Computed values

Na2TcI6 in R-3
functional: r²SCAN+rVV10
spacing between the uppermost valence band and the next one of like spin: 0.12 eV